Calculated properties

gas-phase abstraction from SiCl(CH3)3 by OH to form SiCl(CH2)(CH3)2 and H2O
functional: CCSD(T)//ωB97X-D3(BJ)
reaction enthalpy at 298 K: -70.1 kJ/mol

the gas-phase ligand exchange SiCl(CH2CH3)2(CH3) + Zn(C2H5)2 → SiCl(CH2CH3)3 + Zn(C2H5)(CH3)
functional: ωB97M-V//ωB97X-D3(BJ)
remark: not checked against measurements
reaction enthalpy at 298 K: -11.9 kJ/mol
Gibbs energy of reaction at 100 °C and 1 bar: -8.8 kJ/mol
Gibbs energy of reaction at 200 °C and 1 bar: -7.9 kJ/mol
Gibbs energy of reaction at 300 °C and 1 bar: -6.9 kJ/mol
Gibbs energy of reaction at 400 °C and 1 bar: -6.0 kJ/mol

protolytic elimination of H2 from SiH2I2 + CH3CH(CH3)OH to form SiHI2OCH(CH3)2 in the gas phase
functional: CCSD(T)//ωB97X-D3(BJ)
reaction enthalpy at 298 K: -106.5 kJ/mol

gas-phase ligand exchange Cu(dmap)2 + Zn(C2H5)2 → Cu(C2H5)(dmap) + Zn(C2H5)(dmap), dmap: 1-dimethylamino-2-propoxide
functional: ωB97M-V//ωB97X-D3(BJ)
remark: not checked against measurements
reaction enthalpy at 298 K: 44.8 kJ/mol
Gibbs energy of reaction at 100 °C and 1 bar: 39.6 kJ/mol
Gibbs energy of reaction at 200 °C and 1 bar: 38.0 kJ/mol
Gibbs energy of reaction at 300 °C and 1 bar: 36.4 kJ/mol
Gibbs energy of reaction at 400 °C and 1 bar: 34.7 kJ/mol

Rh(Me-amd)(CO)2(g) + NH2(g) → Rh(CH3NC(CH2)NCH3)(CO)2(g) + NH3(g), Me-amd: N,N'-dimethylacetamidinate
functional: PW6B95-D3(BJ)//ωB97X-D3(BJ)
remark: the same calculation in ωB97M-V missed its lab check on transition metals' reaction enthalpies
reaction enthalpy at 298 K: -47.9 kJ/mol

gas-phase abstraction Rh(EtCp)(CO)2 + O → Rh(cyclo[C(CHCH3)CHCHCHCH])(CO)2 + OH
functional: ωB97M-V//ωB97X-D3(BJ)
remark: this method missed its lab check on transition metals' reaction enthalpies
reaction enthalpy at 298 K: -60.3 kJ/mol
Gibbs energy of reaction at 100 °C and 1 bar: -72.4 kJ/mol
Gibbs energy of reaction at 200 °C and 1 bar: -75.7 kJ/mol
Gibbs energy of reaction at 300 °C and 1 bar: -79.1 kJ/mol
Gibbs energy of reaction at 400 °C and 1 bar: -82.5 kJ/mol

protolytic elimination of HCl from MoCl3I2 + HI to form MoCl2I3 in the gas phase
functional: PW6B95-D3(BJ)//ωB97X-D3(BJ)
remark: the same calculation in ωB97M-V missed its lab check on transition metals' reaction enthalpies
reaction enthalpy at 298 K: -8.6 kJ/mol

oxidative addition reaction IrH(CO)3 + CH3OH → IrH2(CH3O)(CO)3 in the gas phase
functional: r2SCAN-D4//ωB97X-D3(BJ)
remark: the same calculation in ωB97M-V missed its lab check on transition metals' reaction enthalpies
reaction enthalpy at 298 K: -5.9 kJ/mol